Task: estimate the r2SCAN shifted to the HSE06 gap result for Ba<sub>2</sub>UO<sub>3</sub>N in Immm, #71.
Answer: onset of direct absorption at 1 per μm 3.69 eV, calculated onset above band gap 0.52 eV, onset of direct absorption at 10 per μm 5.09 eV, direct absorption at 589 nm 0.00 per μm and efficiency of an ideal solar cell 0.5 μm thick by direct absorption 0.7 %

Q: What does DFT-r2SCAN give for CeRuIn in C2/m, #12?
A: The plasma frequency is 2.29 eV, the rms Fermi velocity is 2.61 ×10⁵ m/s, the resistivity times mean free path is 26.2 ×10⁻¹⁶ Ω m², the lowest plasma frequency is 1.68 eV, the highest plasma frequency is 2.78 eV and the resistivity times mean free path along best axis is 19.2 ×10⁻¹⁶ Ω m².

Q: What does DFT-r2SCAN give for TiCoRuZn in P4mm, #99?
A: The shear modulus is 90.7 GPa, the Young's modulus is 233 GPa, the Poisson ratio is 0.28, the density is 8.58 g/cm³, the hydrostatic bulk modulus is 179 GPa and the universal anisotropy index is 0.14.

Task: estimate the r2SCAN+U result for Zn2FeTa2O8 in C2/c.
Answer: bulk modulus 146 GPa

Q: What does DFT-r2SCAN give for Rh4Ir5 in I4/mmm?
A: The reflectance (450 nm) is 77 %, the reflectance (550 nm) is 79 %, the reflectance (633 nm) is 78 % and the reflectance (650 nm) is 78 %.

Q: What does r2SCAN with spin–orbit coupling give for CoPSe (cobalt phosphoselenide) in Pca2<sub>1</sub>, #29?
A: The valence spin splitting is 43 meV and the conduction spin splitting is 10 meV.

Q: What does DFT-HSE06 give for BaY<sub>2</sub>F<sub>8</sub> (BYF) in I-42m, #121?
A: The calculated least direct gap is 9.24 eV and the calculated band gap with spin-orbit coupling is 9.16 eV.

Task: estimate the DFT-HSE06 result for PbSc<sub>2</sub>Se<sub>4</sub> in Pnma, #62.
Answer: calculated band gap 1.99 eV

Task: estimate the DFT-r2SCAN result for La<sub>3</sub>Ag<sub>2</sub>Au<sub>9</sub> in Immm, #71.
Answer: states at the Fermi level 0.42 per eV per atom

Q: What does DFT-HSE06 give for LaMgNiFeO<sub>6</sub> in Pc, #7?
A: The calculated least direct gap is 0.80 eV.

Q: What does DFT-r2SCAN give for CaLa<sub>5</sub>Au<sub>6</sub> in Immm, #71?
A: The states at the Fermi level is 0.76 per eV per atom.

Q: What does r2SCAN+U give for KSrPuBr<sub>6</sub> in P-31c, #163?
A: The mean Bader charge (K) is 0.87 e, the mean Bader charge (Sr) is 1.60 e, the mean Bader charge (Pu) is 1.96 e and the mean Bader charge (Br) is -0.74 e.